Calculated properties

Formula, Space group, Case, Method, Remark, Result
CaF2, -, "Zn migration by the vacancy mechanism, fluorite-type, on Ca's site, paired with a vacancy of Ca, charge -2", RPA+ on HSE06's orbitals, this method missed its lab check, migration barrier (in all three dimensions) 1.82 eV
CaFe2O4-type strontium yttrium oxide, -, "F substituting for O, 4c site at fractional coordinates (0.49, 0.25, 0.28), growth optimized for forming this defect", r2SCAN with HSE06 band edges, further charges may be stable, formation energy with Fermi level in mid gap -1.04 eV
beta-MgMoO4, C2/m, "N on O's site, site 4i at 0.14 0 0.04", r2SCAN with HSE06 band edges, -, unpaired electrons (charge +1) 2; unpaired electrons (charge 0) 1; unpaired electrons (charge -1) 0.00
La7Mo7O30, "R-3, no. 148", -, r2SCAN+U, -, magnetic moment 0.1 μB per atom
crednerite CuMnO2(31-1) slab, -, CuMnO2 termination above CuMnO2, r2SCAN+U, -, outer atoms move out from slab middle (O) -0.07 Å; outer atoms move out from slab middle (Cu) -0.23 Å; outer atoms move out from slab middle (Mn) -0.19 Å
La4Co2Sn5, C2/m, "(001) surface, ending in Sn over 2 La", r²SCAN, -, moment within spheres of topmost atoms (Co) 1.67 μB
Cu4InTb(111) slab, "F-43m, no. 216", 3 Cu termination above In, r²SCAN, -, work function 4.2 eV
cesium fluorosulfate (CsSO3F), "P2_1/c, no. 14", "(100) face, F termination above O", r²SCAN, -, tensile surface stress averaged over directions 0.1 N/m
YSi2, P6/mmm, dilute Ni solute, r²SCAN, it replaces Si; with a chemical potential of 0.0 eV for the replaced atom, heat of solution from its element -2.34 eV
O11Sr4Ti4, "Amm2, no. 38", -, r2SCAN+U, -, calculated whole band gap of the insulating spin 3.05 eV
BiCuO8W2, "P-1, no. 2", Eu substituting for Bi, r2SCAN with HSE06 band edges, "further charges may be stable; Its formation energy is below zero at every Fermi level, so either the crystal takes up this defect in bulk, or a competing phase that would limit it isn't listed", zero phonon line (hole capture at charge -1) 1.20 eV; relaxation energy (hole capture at charge -1) 0.25 eV; emission peak if radiative (hole capture at charge -1) 0.95 eV; emission width at 300 K (hole capture at charge -1) 0.27 eV
Hf2S6Ti, "C2/m, no. 12", Al substituting for Ti, r2SCAN+rVV10 with HSE06 band edges, -, transition level above valence band (0/-1) 0.00 eV; transition level below conduction band (0/-1) 1.30 eV
strontium gallium tantalate (Sr2GaTaO6), "I4/m, no. 87", Li substituting for Sr, r2SCAN with HSE06 band edges, -, zero phonon line (electron capture at charge 0) 4.93 eV; relaxation energy (electron capture at charge 0) 1.12 eV; mean phonon energy (electron capture at charge 0) 55 meV; lower bound on the Huang Rhys factor (electron capture at charge 0) 20.4; classical barrier to nonradiative capture (electron capture at charge 0) 3.25 eV; emission peak if radiative (electron capture at charge 0) 3.81 eV
half-Heusler YPdSb, F-43m, Ge on Sb's site, r2SCAN with HSE06 band edges, -, transition level above valence band (0/-1) 0.01 eV; transition level below conduction band (0/-1) 0.42 eV
Ti2.5Sc2.5Si3, P63/mcm, random alloy, r²SCAN, -, formation energy -0.7 eV per atom
CaIrO6Sr3(11-20) slab, "R-3c, no. 167", 2 Sr termination above 2 O, r²SCAN, -, calculated gap at face 0.14 eV
diamond cubic silicon, "Fd-3m, no. 227", defect pair of a substitutional B dopant and a substitutional B dopant, r²SCAN, -, "lowest energy found relative to the nearest pair (charge -2, 3.85 Å apart) -0.60 eV; lowest energy found relative to the nearest pair (charge -2, 4.52 Å apart) -0.75 eV; lowest energy found relative to the nearest pair (charge -2, 5.45 Å apart) -0.79 eV"
O8P2SrV(11-1) slab, "C2/m, no. 12", O termination above half a layer of Sr and PO, r2SCAN+U, -, outer atoms move out from slab middle (O) 0.04 Å
MoNTa(100) slab, "P4/nmm, no. 129", MoNTa termination above MoNTa, r²SCAN, -, tensile surface stress averaged over directions 2.0 N/m
ThRu2Ge2, I4/mmm, -, r²SCAN, -, formation energy -0.7 eV per atom
tetragonal scheelite BVO, "I4_1/a, no. 88", Ce substituting for Bi, r2SCAN with HSE06 band edges, -, zero phonon line (hole capture at charge 0) 1.87 eV; relaxation energy (hole capture at charge 0) 0.59 eV; mean phonon energy (hole capture at charge 0) 70 meV; lower bound on the Huang Rhys factor (hole capture at charge 0) 8.3; classical barrier to nonradiative capture (hole capture at charge 0) 0.70 eV; emission peak if radiative (hole capture at charge 0) 1.28 eV
YNiP, P63/mmc, "(10-10) surface, ending in 0.5 Y (out of 2 Y) over Ni (out of NiP), P (out of NiP), 1.5 Y (out of 2 Y) and NiP", r²SCAN, -, outer atoms move out from slab middle (Y) -0.35 Å
H8O8SnSr2(001) slab, "P2_1/c, no. 14", "half a layer of O4H2 termination above 2 H, from the bulk band edges", HSE, -, electron affinity 1.5 eV
Au2MgO4Pt, "P2/m, no. 10", -, r²SCAN, -, nearest neighbours (Pt–O) 2.03 Å; nearest neighbours (Au–O) 2.05 Å; nearest neighbours (Mg–O) 2.07 Å